Calculated properties

Within r2SCAN, KBe4SbO7 (F-43m, no. 216) is found to have an atomic volume of 8.9 Å3/atom.
In experiments on SrUO4 (R-3m), the formation enthalpy is -1989.6 kJ/mol (α, 298.15 K, critically selected value from earlier measurements). Within PBE, SrUO4 (R-3m, no. 166) is found to have an E_form of -3.19 eV/atom.
Within r²SCANh, PbS2O7 (C2, no. 5) is found to have a theoretical E_g^dir of 6.29 eV, a theoretical E_gap with SO coupling of 5.50 eV and a mass per unit volume of 3.96 g cm⁻³.
Within evGW0 from r²SCAN, BaSrO2 (P6_3/mmc, no. 194) is found to have a minimum vertical QP gap in eigenvalue-only self-consistent GW with fixed W (evGW0) of 5.17 eV.